First-principles data

compound	system	theory	remark	E_ads (negative for stable adsorption) [eV]
Si(nPr)(OMe)3 adsorbed on Si(100)-(2×1), with one OH and one H on each dimer, and every OH on the same side of the row	coverage 0.42 per nm², intact	r2SCAN+rVV10	not checked against measurements	-0.85